Computed values

formula	space group	case	method	remark	result
amorphous InGaO_x (In/Ga = 2/1)	-	O atom (neighbours Ga at 2.03 Å (which has 5 O), Ga at 2.04 Å (5 O), In at 2.18 Å (5 O), In at 2.37 Å (6 O); 2.42 Å from the defect) at interstitial H (charge -1; as H on metal; nearest metals Ga at 1.7 Å, In at 2.2 Å, In at 2.8 Å, Ga at 2.9 Å and Ga at 3.1 Å)	LAK on r2SCAN geometries	such values missed their lab check; a learned potential made the glass; the structure isn't a minimum in HSE06; usually not the lowest form at this charge	NQCC C_Q for ¹⁷O -2.37 MHz; η_Q 0.55
(Ga, Gd) co-doped layered hexagonal AlN with 16.7% Ga and 16.7% Gd on the cation sites, layers held flat	-	fully relaxed, single Al₃₂Ga₈Gd₈N₄₈ SQS	r2SCAN+rVV10	-	average Bader charge of Al 2.50 e; average Bader charge of Ga 1.64 e; average Bader charge of Gd 1.86 e; average Bader charge of N -2.25 e
one B atom on free-standing monolayer h-BN with a four-atom hole (one N and its three neighbours)	-	-	rev-vdW-DF2 on r2SCAN+rVV10 geometries	barely checked against measurements	E(host) + E(free atom) − E(host + atom) at the lowest-energy site 10.11 eV; energy of the deepest site relative to adsorption on the pristine sheet -9.45 eV
gaseous Nb(CF3)Cl4	-	name: tetrachloro(trifluoromethyl)niobium	binary-encounter-Bethe (BEB) theory on G0W0 levels//ωB97X-D3(BJ)	not checked against measurements	Maxwellian-averaged ionization rate coefficient at an electron temperature of 2 eV 2.7e-16 m³/s; Maxwellian-averaged ionization rate coefficient at an electron temperature of 3 eV 2.9e-15 m³/s; Maxwellian-averaged ionization rate coefficient at an electron temperature of 5 eV 2.3e-14 m³/s; Maxwellian-averaged ionization rate coefficient at an electron temperature of 10 eV 1.4e-13 m³/s
Si0.5Ge0.5(100)-(2×1), with one F on each dimer atom	-	etch step (*Ge)(*GeF)(*Si)SiF + F2(g) → (*GeF)(*Si)SiF2 + *GeF (F2 breaking the Si-Ge back bond), at the Si that starts bonded to F at 1.59, Si at 2.35, Ge at 2.39 and Ge at 2.47 Å, whose 2.39 Å bond breaks, 1.22 nm² cell	rev-vdW-DF2//r2SCAN+rVV10	not checked against measurements; one random arrangement of the alloy	ΔE_rxn from isolated reactants to product -6.20 eV
diamond-cubic Ge	Fd-3m	vacancy of Ge next to interstitial F, at the measured lattice, charge 0, spin 1/2, about Cs symmetry, nucleus: Ge with 4 Ge at 2.44 to 2.46 Å, 4.03 Å from the atom with the most spin, mean of 2 alike	r2SCAN on HSE06 geometries	sensitive to the k-mesh	net spin within the atom's Voronoi cell 0.034 electrons
SrZrO₃ (perovskite, 8 f.u.) with Ga-for-Zr substitution (×1) and interstitial H (×1)	-	lowest-energy configuration found, zero stress, space group P1, pseudocubic axes with a ≤ b ≤ c	r2SCAN+rVV10	not checked against measurements	lattice parameter along the a axis 4.071 angstrom; unit-cell edge length b 4.083 angstrom; unit-cell edge length c 4.100 angstrom; volume per formula unit 68.14 Å3; ⟨B–X–B⟩ angle (B = octahedral cation, X = bridging anion) 156.4 °; largest cell-angle deviation Δθ_max from 90° 0.5 °
the aqueous equilibrium [La(HSO4)(H2O)7]²⁺ + H2O ⇌ [La(SO4)(H2O)8]⁺ + H⁺	-	ligand, in any protonation state: sulfate	ωB97M-V/SMD//B3LYP-D4 with 12 explicit outer waters	this method missed its lab check; the method's mean absolute error on like measurements is 1.6 log units	pK_a at 25 °C -2.8; Δ_rG° at 25 °C -16.0 kJ/mol
[Sc(C₂O₄)(OH)(H₂O)₄] dissolved in water	-	pentagonal bipyramidal, singlet, ligand bound by 2 carboxyl O; ligand, in any protonation state: oxalate	B3LYP-D4/C-PCM with no outer waters	-	distance from the most positive H to its bonded O atom 0.970 angstrom; ZPE correction 355.4 kJ/mol; Sc coordination number 7
Pca2₁ HfO₂ with 6.25% Sc on cation sites, compensated by vacancies on 1.56% of O sites	-	(001) film, ε_xx = ε_yy = 0%, single SQS cell (Hf₃₀Sc₂O₆₃), lowest unconstrained switching pathway found, 32 f.u. switched	r²SCAN	not checked against measurements; the path passes a structure below both polar states	barrier height for polarization switching 32.6 meV per formula unit
aqueous cleavage of the Si-H bond of SiH-H on an edge of a ten-atom cage cut from silicon and capped with H, as on a (100) face (a cluster model of silicon) by OH⁻ with N(CH3)4⁺	-	3 more waters included explicitly, 1 mol dm⁻³ etchant with its components already associated, proceeds associatively	ωB97M-V/SMD//B3LYP-D4	this method missed its lab check; the change with temperature is unreliable; B3LYP-D4 and ωB97M-V disagree, so the saddle may be misplaced	Gibbs energy of activation at 80 °C taken as the largest increase from the reactants or any preceding minimum 62.3 kJ/mol; decadic logarithm of the Eyring–Polanyi rate per bond in s⁻¹ at 80 °C with the pre-formed etchant complex at 1 mol dm⁻³ 3.7
amorphous InGaO_x (In/Ga = 1/1)	-	O atom (bonded to 2 In and 1 Ga at 1.83 to 2.13 Å), quenched, defect-free, sample ID 6	r2SCAN with semicore states	such values missed their lab check; a learned potential made the glass	NQCC C_Q for ¹⁷O 4.25 MHz